First-principles data

[rVV10] Y2O2BrI (P4mm), 2D slab, 2 layers: ionization potential (IP) = 6.3 eV
[rSCAN] orthorhombic BeSiN2, (010)-oriented surface, 5.7 Å film: ionization potential (IP) = 6.9 eV
[SG4] InSnTe (R-3m), sheet, 2 layers: ionization potential (IP) = 4.6 eV
[HSE06+D3(BJ)] Hf3Ti2S4Se6 (Cm), 2D slab, 2 layers: ionization potential (IP) = 6.0 eV
[HISS] Ta2RuNiSi2 (R3m), (11-20)-oriented surface, 10.2 Å film: ionization potential (IP) = 4.4 eV
[vdW-DF2] AgCdAlTe3 (Cm), (010)-oriented surface, 11.1 Å film: ionization potential (IP) = 5.5 eV
[HSE06] ZrCoGe (Pnma), (010)-oriented surface, 3.9 Å film: ionization potential (IP) = 4.4 eV
[r²SCAN] RhAlCl6, 2D slab: ionization potential (IP) = 7.3 eV
[BLYP+D3] InAl4As3Sb2 (Cm), (010)-oriented surface, 4.2 Å film: ionization potential (IP) = 4.9 eV
[r2SCAN+D3(BJ)] PdSnSe4 (P2/m), 2D slab, 2 layers: ionization potential (IP) = 5.8 eV
[r2SCAN+rVV10] Ge4SSe2Te (Pm), sheet, 2 layers (remark: doubtful): ionization potential (IP) = 4.8 eV
[TASK] Sr2Au2PAs (P-6m2), (11-20)-oriented surface, 11.0 Å film: ionization potential (IP) = 3.4 eV
[HISS+SOC] HgZn2S2Se (P3m1), (11-20)-oriented surface, 4.0 Å film: ionization potential (IP) = 6.8 eV
[r2SCAN+SOC] TlCuS (P4/nmm), 2D slab, 2 layers: ionization potential (IP) = 3.3 eV
[PBEsol] ordered Cd0.5Hg0.5O (R-3m), (11-20)-oriented surface, 5.2 Å film: ionization potential (IP) = 5.4 eV
[WC] alpha-NaAlH4, (101)-oriented surface, 13.5 Å film: ionization potential (IP) = 5.4 eV
[optB88-vdW] LuO2 (C2/m), (010)-oriented surface, 5.3 Å film: ionization potential (IP) = 4.1 eV
[HISS] ordered HgS0.5Se0.5 (I-42d), (110)-oriented surface, 10.6 Å film: ionization potential (IP) = 6.2 eV
[r2SCAN+D3(BJ)] ScNbO4 (C2/c), (010)-oriented surface, 10.5 Å film (remark: doubtful: the cells may differ in a second way, such as a distortion that only some of them made, so their differences needn't come from the stated change): ionization potential (IP) = 7.0 eV
[r2SCAN+D4] AgHgSI (P212121), (010) surface, 11.3 Å film: ionization potential (IP) = 6.1 eV
[HISS+SOC] YMoN3 (P21/m), (110) surface, 8.9 Å film: ionization potential (IP) = 6.4 eV
[r²SCAN] InGa4As4Sb (Imm2), (100)-oriented surface, 8.3 Å film: ionization potential (IP) = 4.9 eV
[HISS] FrAuI2Cl (I4/mmm), (100)-oriented surface, 16.2 Å film: ionization potential (IP) = 6.8 eV
[HSE12s] Li3ClI2 (Imm2), (100)-oriented surface, 8.6 Å film: ionization potential (IP) = 7.3 eV
[HSE06] BaHOCl (Pnma), (010)-oriented surface, 11.9 Å film: ionization potential (IP) = 6.6 eV
[LDA] K2NaNbSe4, (100) film, about 12 Å thick (on the ordered crystal's own axes): ionization potential (IP) = 5.8 eV
[r²SCAN] SrSn2Se3, slab model of the (010) surface, about 11 Å thick (on the ordered crystal's own axes), with Te for the outermost Se (remark: doubtful: this method may have relaxed the cell to another structure than the given one): ionization potential (IP) = 5.0 eV
[HSE06] RbSnCl2I (P-1), (110)-oriented surface, 4.6 Å film: ionization potential (IP) = 6.6 eV
[LDA] ZrTiSnS6, neutral Zr-on-Sn antisite in a sheet, 36-atom cell: ionization potential (IP) = 6.5 eV
[r2SCAN+D3(BJ)] InSbSe (Cm), 2D slab, 1 layer (remark: doubtful): ionization potential (IP) = 5.4 eV
[r²SCAN] Si2GeSn (Fmm2), (010) surface, 4.8 Å film, hydrogen-capped: ionization potential (IP) = 5.0 eV
[PBEsol] MgCdHg3Te5 (Imm2), (010)-oriented surface, 6.9 Å film: ionization potential (IP) = 5.0 eV